{"compound": "Al4GeO7", "space_group": "Pmn2_1", "method": "DD-r2SCANH with spin-orbit coupling", "lowest direct band-to-band transition energy minus band gap in DD-r2SCANH [eV]": 0.30}
{"compound": "CuGa3P2Se2", "space_group": "P-4m2", "method": "DD-r2SCANH with spin-orbit coupling", "lowest direct band-to-band transition energy minus band gap in DD-r2SCANH [eV]": 0.00}
{"compound": "β-Li3PO4", "method": "DD-r2SCANH", "lowest direct band-to-band transition energy minus band gap in DD-r2SCANH [eV]": 0.12}
{"compound": "Mg4ZrN4", "space_group": "P-1", "method": "DD-r2SCANH with spin-orbit coupling", "lowest direct band-to-band transition energy minus band gap in DD-r2SCANH [eV]": 0.15}
{"compound": "scheelite-type AgTcO4", "method": "DD-r2SCANH with spin-orbit coupling", "lowest direct band-to-band transition energy minus band gap in DD-r2SCANH [eV]": 0.16}
{"compound": "Ag2SO4", "space_group": "Fd-3m", "method": "DD-r2SCANH with spin-orbit coupling", "lowest direct band-to-band transition energy minus band gap in DD-r2SCANH [eV]": 0.00}
{"compound": "perovskite SrSnO3", "space_group": "Pnma", "method": "DD-r2SCANH with spin-orbit coupling", "lowest direct band-to-band transition energy minus band gap in DD-r2SCANH [eV]": 0.04}
{"compound": "tetragonal zircon BiVO4", "space_group": "I41/amd", "method": "DD-r2SCANH with spin-orbit coupling", "lowest direct band-to-band transition energy minus band gap in DD-r2SCANH [eV]": 0.00}
{"compound": "Sr5Si2N6", "space_group": "C2/c", "method": "DD-r2SCANH with spin-orbit coupling", "lowest direct band-to-band transition energy minus band gap in DD-r2SCANH [eV]": 0.17}
{"compound": "Pb2MoO5", "space_group": "C2/m", "method": "DD-r2SCANH with spin-orbit coupling", "lowest direct band-to-band transition energy minus band gap in DD-r2SCANH [eV]": 0.31}
{"compound": "Ca3UN4", "space_group": "I4/mmm", "method": "DD-r2SCANH with spin-orbit coupling", "lowest direct band-to-band transition energy minus band gap in DD-r2SCANH [eV]": 0.09}
{"compound": "LiGeSbTe3", "space_group": "P3m1", "method": "DD-r2SCANH with spin-orbit coupling", "lowest direct band-to-band transition energy minus band gap in DD-r2SCANH [eV]": 0.11}
{"compound": "KInW2O8", "space_group": "P-3m1", "method": "DD-r2SCANH with spin-orbit coupling", "lowest direct band-to-band transition energy minus band gap in DD-r2SCANH [eV]": 0.05}
{"compound": "Cu2GaBS4", "space_group": "I-4", "method": "DD-r2SCANH with spin-orbit coupling", "lowest direct band-to-band transition energy minus band gap in DD-r2SCANH [eV]": 0.00}
{"compound": "Ag2MgGeO4", "space_group": "I-4", "method": "DD-r2SCANH with spin-orbit coupling", "lowest direct band-to-band transition energy minus band gap in DD-r2SCANH [eV]": 0.20}
{"compound": "ThZnAsN", "space_group": "P4/nmm", "method": "DD-r2SCANH with spin-orbit coupling", "lowest direct band-to-band transition energy minus band gap in DD-r2SCANH [eV]": 0.00}